Simulation summary

VTiB₂ (Pmc2₁, no. 26), 1/1 SL
functional: WC
D(E) averaged from about 0.4 eV below to about 0.4 eV above EF: 0.434 states/eV per atom

CaC2-type LaC₂
functional: r2SCAN-L
D(E) averaged from about 0.4 eV below to about 0.4 eV above EF: 0.344 states/eV per atom

VSeS (P-3m1), 4 + 4 superlattice
functional: vdW-DF-cx
D(E) averaged from about 0.4 eV below to about 0.4 eV above EF: 0.609 states/eV per atom
spin polarization near the Fermi level: 6.79 %
highest spin moment of any atom: 0.607 μ_B

NiCo₄ (Immm, no. 71)
functional: MVS
D(E) averaged from about 0.4 eV below to about 0.4 eV above EF: 0.982 states/eV per atom
spin polarization near the Fermi level: -74.66 %
highest spin moment of any atom: 1.870 μ_B

Ga₃RhCoMg₂ (Cm, no. 8), 1/1 SL
functional: LDA
D(E) averaged from about 0.4 eV below to about 0.4 eV above EF: 0.469 states/eV per atom

C15 Co₂Ti (Fd3̄m, no. 227)
functional: r2SCAN
D(E) averaged from about 0.4 eV below to about 0.4 eV above EF: 1.321 states/eV per atom

SnPt₂SrSi (P4/nmm, no. 129)
functional: MN15-L
remark: doubtful: the cells may differ in a second way, such as a distortion that only some of them made, so their differences needn't come from the stated change
D(E) averaged from about 0.4 eV below to about 0.4 eV above EF: 0.414 states/eV per atom

GaGd₃O (Pm3̄m, no. 221)
functional: HSE06
remark: doubtful: the run may have ended in a false, metastable or unconverged electronic or spin state
D(E) averaged from about 0.4 eV below to about 0.4 eV above EF: 0.433 states/eV per atom
spin polarization near the Fermi level: 29.36 %
highest spin moment of any atom: 7.012 μ_B

Ta2Nb2C3 (R-3m), 2 + 2 superlattice
functional: HSE06
D(E) averaged from about 0.4 eV below to about 0.4 eV above EF: 0.221 states/eV per atom

1T-TaS₂ (P3̄m1, no. 164)
functional: LDA
D(E) averaged from about 0.4 eV below to about 0.4 eV above EF: 0.433 states/eV per atom

Cu₂As₂SeS (Pmc2₁, no. 26), 1/1 SL
functional: LAK
D(E) averaged from about 0.4 eV below to about 0.4 eV above EF: 0.076 states/eV per atom

Al₃Ta₂ (C2/m, no. 12)
functional: AM05
D(E) averaged from about 0.4 eV below to about 0.4 eV above EF: 0.443 states/eV per atom

YGe2 (C2/m)
functional: PBEsol
D(E) averaged from about 0.4 eV below to about 0.4 eV above EF: 0.408 states/eV per atom

Ga₃LiCa (I4̄m2, no. 119)
functional: PBEsol
D(E) averaged from about 0.4 eV below to about 0.4 eV above EF: 0.355 states/eV per atom

Mg₂AuAgY₄ (P4/mmm, no. 123), 1/1 SL
functional: PBEsol
D(E) averaged from about 0.4 eV below to about 0.4 eV above EF: 1.020 states/eV per atom

Ag₄Au₂PtNi (Pm, no. 6), 1/1 SL
functional: PBEsol
D(E) averaged from about 0.4 eV below to about 0.4 eV above EF: 0.556 states/eV per atom

NiFeZrHf (Amm2, no. 38)
functional: PBEsol
D(E) averaged from about 0.4 eV below to about 0.4 eV above EF: 0.931 states/eV per atom

AgAu₄Ta (P4/mmm, no. 123)
functional: GAM
D(E) averaged from about 0.4 eV below to about 0.4 eV above EF: 0.476 states/eV per atom

Zr₂Hf₂C₃S (Cmm2, no. 35), 2/2 SL
functional: LDA
D(E) averaged from about 0.4 eV below to about 0.4 eV above EF: 0.261 states/eV per atom

TiZrGe₄ (P2/c, no. 13), 2/2 SL
functional: r2SCAN
D(E) averaged from about 0.4 eV below to about 0.4 eV above EF: 0.340 states/eV per atom

BaSrCu2Si4 (C2/m), 2 + 2 superlattice
functional: HSE06
D(E) averaged from about 0.4 eV below to about 0.4 eV above EF: 0.300 states/eV per atom

Zn₂Au₂CaSr (P2₁/c, no. 14), 2/2 SL
functional: r2SCAN+SOC
D(E) averaged from about 0.4 eV below to about 0.4 eV above EF: 0.493 states/eV per atom

V3Cr3Au2 (R32), 1 + 1 superlattice
functional: PBEsol
remark: doubtful
D(E) averaged from about 0.4 eV below to about 0.4 eV above EF: 1.327 states/eV per atom
highest spin moment of any atom: 0.675 μ_B

GaNi₂SrSi (P4/nmm, no. 129)
functional: HSE06
remark: doubtful: it relaxed to a cell whose proportions differ from the given one's by over 8%
D(E) averaged from about 0.4 eV below to about 0.4 eV above EF: 0.457 states/eV per atom

ZnPd₄Sr₂Ge₃ (P4̄m2, no. 115)
functional: LDA
D(E) averaged from about 0.4 eV below to about 0.4 eV above EF: 0.512 states/eV per atom

CuPt-type AgPt
functional: vdW-DF-C09
D(E) averaged from about 0.4 eV below to about 0.4 eV above EF: 0.442 states/eV per atom

TaTi (Pmmn, no. 59)
functional: TASK
D(E) averaged from about 0.4 eV below to about 0.4 eV above EF: 1.200 states/eV per atom

TlZn₂Ta (P4/mmm, no. 123)
functional: r2SCAN
D(E) averaged from about 0.4 eV below to about 0.4 eV above EF: 0.258 states/eV per atom

UCaSi₄ (I4̄m2, no. 119), 1/1 SL
functional: PBEsol
D(E) averaged from about 0.4 eV below to about 0.4 eV above EF: 1.166 states/eV per atom
spin polarization near the Fermi level: 36.90 %
shear modulus (VRH average): 52.48 GPa
Hill Young's modulus EH: 133.3 GPa
largest normal-mode wavenumber at the simulation cell's Brillouin-zone center: 462.9 cm^-1
highest spin moment of any atom: 1.634 μ_B

Al₂TiCd (P4/mmm, no. 123)
functional: PBEsol
D(E) averaged from about 0.4 eV below to about 0.4 eV above EF: 0.387 states/eV per atom
shear modulus (VRH average): 69.48 GPa
Hill Young's modulus EH: 171.1 GPa
elastic stiffness c11: 193.8 GPa
elastic stiffness c12: 71.04 GPa
elastic stiffness c13: 59.20 GPa

Co₂Al (Fd3̄m, no. 227)
functional: PBEsol
D(E) averaged from about 0.4 eV below to about 0.4 eV above EF: 1.174 states/eV per atom
spin polarization near the Fermi level: -42.16 %
highest spin moment of any atom: 1.188 μ_B

SnAlTi₆ (P6̄m2, no. 187), 1/1 SL
functional: BEEF-vdW
D(E) averaged from about 0.4 eV below to about 0.4 eV above EF: 1.155 states/eV per atom